Simulation summary

1. AlBNP(112̄0) (space group P3m1), 6.3 Å film: BEEF-vdW ionization energy 5.56 eV
2. La₂PbI₂ (space group P3̄m1), 2D sheet, 1 layer: r2SCAN+rVV10 ionization energy 4.54 eV
3. In3Ga2As2Sb3 (space group I-4m2), (100) surface, 8.7 Å film: HISS ionization energy 5.05 eV
4. NaCdPS₄(100) (space group I4̄), 12.8 Å film: hybrid DFT (HSE06) ionization energy 6.77 eV